Computed values

| Crystal | Space group | Case | Functional | Remark | Result | experiment |
|---|---|---|---|---|---|---|
| HfSiC2 | P63mc | - | PET-OMat-S+D3(BJ) (machine-learned potential) | - | elastic constant C44 20.58 GPa; Poisson's ratio (Hill average) 0.373; longitudinal speed of sound in a polycrystal 5.527 km/s; transverse speed of sound in a polycrystal 2.490 km/s; elastic Debye temperature 355.0 K | - |
| fcc Cu | - | - | PBEsol | - | elastic constant C44 91.64 GPa; Poisson's ratio (Hill average) 0.342; longitudinal speed of sound in a polycrystal 5.141 km/s; transverse speed of sound in a polycrystal 2.519 km/s; elastic Debye temperature 373.8 K | C44 = 75.3 GPa (fcc), Poisson's ratio = 0.34 (fcc, 298 K), longitudinal speed of sound = 4.76 km/s (293 K, ultrasonic), transverse speed of sound = 2325 m/s (fcc), Debye temperature = 310 K (fcc, 298 K) |
| LaGaSc2O6 | R3 | on the lattice of LaGaAl2O6 | MACE-MPA-0+D3(BJ) (machine-learned potential) | - | elastic constant C44 86.03 GPa; Poisson's ratio (Hill average) 0.364; longitudinal speed of sound in a polycrystal 8.121 km/s; transverse speed of sound in a polycrystal 3.753 km/s; elastic Debye temperature 575.0 K | - |
| NaBiSe2 | R-3m | - | SevenNet-l3i5+D3(BJ) (machine-learned potential) | - | elastic constant C44 21.63 GPa; Poisson's ratio (Hill average) 0.288; longitudinal speed of sound in a polycrystal 3.208 km/s; transverse speed of sound in a polycrystal 1.751 km/s; elastic Debye temperature 196.4 K | - |
| RuCoNiAl6 | P3m1 | - | MACE-MPA-0 (machine-learned potential) | - | elastic constant C44 35.06 GPa | - |
| CsTlPb2F6 | R3 | - | SevenNet-0 (machine-learned potential) | - | elastic constant C44 13.07 GPa; Poisson's ratio (Hill average) 0.348; longitudinal speed of sound in a polycrystal 2.539 km/s; transverse speed of sound in a polycrystal 1.227 km/s; elastic Debye temperature 145.3 K | - |
| K3PtO2 | P4_2/mnm | - | MACE-MPA-0 (machine-learned potential) | - | elastic constant C44 0.89 GPa | - |
| L12 TiZn3 | Pm-3m | fixed TiPd3 cell | PBEsol | - | elastic constant C44 83.25 GPa; Poisson's ratio (Hill average) 0.313; longitudinal speed of sound in a polycrystal 4.979 km/s; transverse speed of sound in a polycrystal 2.597 km/s; elastic Debye temperature 355.2 K | - |
| AgCuAl | R3m | - | PET-OMAD-S (machine-learned potential) | - | elastic constant C44 46.00 GPa; Poisson's ratio (Hill average) 0.331; longitudinal speed of sound in a polycrystal 4.775 km/s; transverse speed of sound in a polycrystal 2.402 km/s; elastic Debye temperature 328.9 K | - |
| LiCrRu2 | Fm-3m | - | r2SCAN | - | elastic constant C44 86.00 GPa; Poisson's ratio (Hill average) 0.336; longitudinal speed of sound in a polycrystal 6.143 km/s; transverse speed of sound in a polycrystal 3.051 km/s; elastic Debye temperature 442.6 K | - |
| Fe2PtCo | I4/mmm | - | EAM (force field) | - | elastic constant C44 86.24 GPa; Poisson's ratio (Hill average) 0.387; longitudinal speed of sound in a polycrystal 4.274 km/s; transverse speed of sound in a polycrystal 1.835 km/s; elastic Debye temperature 270.4 K | - |
| CdHgSeTe | P3m1 | - | PET-OMAD-S (machine-learned potential) | - | elastic constant C44 10.88 GPa; Poisson's ratio (Hill average) 0.370; longitudinal speed of sound in a polycrystal 2.969 km/s; transverse speed of sound in a polycrystal 1.349 km/s; elastic Debye temperature 143.4 K | - |
| CdHgSe2 | P-4m2 | - | LDA | doubtful | elastic constant C44 21.72 GPa; Poisson's ratio (Hill average) 0.387; longitudinal speed of sound in a polycrystal 3.297 km/s; transverse speed of sound in a polycrystal 1.417 km/s; elastic Debye temperature 157.4 K | - |
| Al3As2Sb | P3m1 | - | MACE-MPA-0 (machine-learned potential) | - | elastic constant C44 26.17 GPa; Poisson's ratio (Hill average) 0.310; Vickers hardness (empirical estimate) 4.420 GPa; longitudinal speed of sound in a polycrystal 5.241 km/s; transverse speed of sound in a polycrystal 2.752 km/s; elastic Debye temperature 312.3 K | - |
| MgScS2I | I-4m2 | - | PET-MAD-S 1.6+D3(BJ) (machine-learned potential) | - | elastic constant C44 16.53 GPa; Poisson's ratio (Hill average) 0.353; longitudinal speed of sound in a polycrystal 4.840 km/s; transverse speed of sound in a polycrystal 2.304 km/s; elastic Debye temperature 259.2 K | - |
| Cd2SSe | P3m1 | - | PET-MAD-S 1.6 (machine-learned potential) | - | elastic constant C44 12.94 GPa | - |
| YScGaN3 | P3m1 | - | PET-OMAD-S+D3(BJ) (machine-learned potential) | - | elastic constant C44 84.59 GPa; Poisson's ratio (Hill average) 0.303; longitudinal speed of sound in a polycrystal 7.203 km/s; transverse speed of sound in a polycrystal 3.828 km/s; elastic Debye temperature 567.6 K | - |
| Na2Sn2O3 | R-3m | - | SevenNet-0 (machine-learned potential) | - | elastic constant C44 6.80 GPa; Poisson's ratio (Hill average) 0.265; longitudinal speed of sound in a polycrystal 3.385 km/s; transverse speed of sound in a polycrystal 1.914 km/s; elastic Debye temperature 239.3 K | - |
| HgZn3S3Se | P3m1 | - | Stillinger-Weber (force field) | - | elastic constant C44 27.97 GPa; Poisson's ratio (Hill average) 0.336; longitudinal speed of sound in a polycrystal 4.749 km/s; transverse speed of sound in a polycrystal 2.358 km/s; elastic Debye temperature 281.6 K | - |
| CsPbClBr2 | P4/mmm | - | MACE-MPA-0+D3(BJ) (machine-learned potential) | - | elastic constant C44 5.70 GPa | - |
| GaAlBN3 | P3m1 | - | MACE-MPA-0 (machine-learned potential) | - | elastic constant C44 98.96 GPa; Poisson's ratio (Hill average) 0.315; Vickers hardness (empirical estimate) 13.69 GPa; longitudinal speed of sound in a polycrystal 8.717 km/s; transverse speed of sound in a polycrystal 4.528 km/s; elastic Debye temperature 715.9 K | - |
| ordered AlSe0.5S0.5 | P-6m2 | - | PET-OMat-S+D3(BJ) (machine-learned potential) | - | elastic constant C44 9.33 GPa; Poisson's ratio (Hill average) 0.254 | - |
| hcp Ag | P6_3/mmc | - | CHGNet 0.3.0 (machine-learned potential) | - | elastic constant C44 13.27 GPa; Poisson's ratio (Hill average) 0.402; longitudinal speed of sound in a polycrystal 3.089 km/s; transverse speed of sound in a polycrystal 1.253 km/s; elastic Debye temperature 161.2 K | Ag (Fm-3m): Poisson's ratio = 0.366 (300 K), longitudinal speed of sound = 3.63 km/s (ultrasonic), transverse speed of sound = 1.59 km/s (293 K, isotropic solid); Ag (phase not stated): Debye temperature = 225 K (low temperature limit) |
| Ba2TaZrO6 | P4/mmm | - | MACE-MPA-0 (machine-learned potential) | - | elastic constant C44 64.86 GPa; Poisson's ratio (Hill average) 0.283; longitudinal speed of sound in a polycrystal 5.944 km/s; transverse speed of sound in a polycrystal 3.270 km/s; elastic Debye temperature 442.2 K | - |